Computed values

[r²SCAN] tetragonal CoCu2O2Se2Sr2 in I4/mmm, tetragonal: ρ = 6.07 g/cm^3, energy relative to competing phases = 37 meV per atom, atomisation energy per atom = 4.50 eV atom⁻¹
[r2SCAN+rVV10] half-Heusler PtSnZr: ρ = 10.47 g/cm^3, energy relative to competing phases = -252 meV per atom, atomisation energy per atom = 6.34 eV atom⁻¹
[r²SCAN] orthorhombic F4GaLi in Cmmm, orthorhombic, no spin: ρ = 4.06 g/cm^3, atomisation energy per atom = 4.33 eV atom⁻¹
[r²SCAN] tetragonal Ca4CdO5 in P4/nmm, tetragonal: ρ = 4.30 g/cm^3, energy relative to competing phases = 6 meV per atom, atomisation energy per atom = 5.19 eV atom⁻¹
[r²SCAN] triclinic Ho9O28TaTi6 in P1, triclinic: ρ = 7.54 g/cm^3, energy relative to competing phases = 28 meV per atom
[r²SCAN] tetragonal Cu5GaZn4 in P4/nmm, tetragonal: ρ = 8.59 g/cm^3, energy relative to competing phases = 15 meV per atom, atomisation energy per atom = 2.93 eV atom⁻¹, density of states at the Fermi level = 0.21 per eV per atom
[r2SCAN+rVV10] NaPb2Br5 in I4/mcm: ρ = 5.85 g/cm^3, energy relative to competing phases = 50 meV per atom, atomisation energy per atom = 3.03 eV atom⁻¹
[r²SCAN] rhombohedral Br2CsH in R-3m, rhombohedral: ρ = 3.50 g/cm^3, energy relative to competing phases = 55 meV per atom, atomisation energy per atom = 2.56 eV atom⁻¹
[GGA-PBEsol] tetragonal GeHNbY in I4/mmm, tetragonal: ρ = 6.81 g/cm^3, density of states at the Fermi level = 0.32 per eV per atom
[r2SCAN+rVV10] monoclinic Bi2NaS4Tl in C2/m, monoclinic: ρ = 6.37 g/cm^3, energy relative to competing phases = 5 meV per atom, atomisation energy per atom = 3.30 eV atom⁻¹
[r2SCAN+rVV10] rhombohedral Br3Cl3In2Zr in R3, rhombohedral: ρ = 4.14 g/cm^3, atomisation energy per atom = 3.65 eV atom⁻¹
[r2SCAN+D4] monoclinic Br2NZn in P2/m, monoclinic: ρ = 3.34 g/cm^3, energy relative to competing phases = 154 meV per atom
[r²SCAN] hexagonal Au3CaPd2 in P6/mmm, hexagonal: ρ = 11.94 g/cm^3, energy relative to competing phases = 6 meV per atom, atomisation energy per atom = 3.92 eV atom⁻¹, density of states at the Fermi level = 0.26 per eV per atom
[r²SCAN] tetragonal CuLi2S4Ta in P-42m, tetragonal: ρ = 3.18 g/cm^3, energy relative to competing phases = 34 meV per atom, atomisation energy per atom = 4.48 eV atom⁻¹
[r2SCAN+rVV10] trigonal Ba2GeI6 in P-3, trigonal: ρ = 5.26 g/cm^3, energy relative to competing phases = 44 meV per atom, atomisation energy per atom = 3.37 eV atom⁻¹
[r²SCAN] ilmenite MgO3Sn: ρ = 5.62 g/cm^3, energy relative to competing phases = 9 meV per atom, atomisation energy per atom = 5.01 eV atom⁻¹